{"compound": "a single Cu adatom at a B step (with a triangular microfacet), with Bi in every second site of its edge, of Cu(111)", "method": "r2SCAN+rVV10", "remark": "this method missed its lab check on barriers; the adatom is metastable, as it's lower once it enters or rearranges the surface; it may sink or react before it hops; the added element's arrangement is assumed", "terrace hopping barrier, upper terrace [eV]": 0.072, "step-descent barrier by hopping, from the upper step edge [eV]": 1.211, "excess energy of the hop-down transition state over the terrace-hop transition state [eV]": 1.138, "interlayer diffusion barrier by the exchange (push-out) mechanism, from the upper step edge [eV]": 0.272, "Ehrlich-Schwoebel (ES) barrier, exchange mechanism, as descent saddle minus terrace saddle [eV]": 0.199}